1. anatase (TiO₂), nickel substitutional on titanium, charge -1, spin 1/2, about D2d symmetry, nucleus: Ti with 6 O at 1.85 to 1.99 Å, 3.75 Å from the atom with the most spin, mean of 4 alike: PBEsol on HSE06 geometries (remark: not checked against measurements) quadrupole coupling eQVzz/h of ⁴⁷Ti -13.2 MHz